Formula & Space group & Case & Method & Remark & Result \\
\hline
hexagonal intermetallic Ta$_4$Mo$_3$ & P6/mmm & - & DFT (r2SCAN) & - & density of states within about 0.4 eV of the Fermi level 0.772 states/eV per atom; highest zone-centre vibration of the computed cell 318.6 cm⁻¹ \\
monoclinic MgHgZnCdTe$_4$ & Cm & - & DFT (r2SCAN) & without LO-TO splitting & highest zone-center phonon frequency 256 cm⁻¹ \\
rhombohedral PbP (lead phosphide) & R3m & - & hybrid DFT (HSE06) & - & calculated band gap 0.00 eV \\
hexagonal Hg$_3$S$_2$Se & P6$_3$mc & - & PET-MAD-S 1.6 (machine-learned potential) & - & bulk modulus 51 GPa \\
monoclinic Te$_4$Sb$_3$AsI$_4$ & Cm & - & PET-MAD-S 1.6+D3(BJ) (machine-learned potential) & - & lowest optical phonon at the zone centre (negative if imaginary) 38.35 cm⁻¹ \\
SnSi2 & C2/m & on the lattice of GeSi2 & hybrid DFT (HSE06) & - & calculated smallest direct gap 0.901 eV \\
cubic intermetallic Ti$_6$PdPt & Pm$\bar{3}$ & - & DFT-PBEsol & - & formation energy -0.53 eV per atom \\
trigonal ZrV$_2$S$_4$Se$_2$ & P$\bar{3}$m1 & ε$_{biax}$ = -0.75% in the (0001) plane & HISS & - & net magnetic moment 0.25 μB per atom \\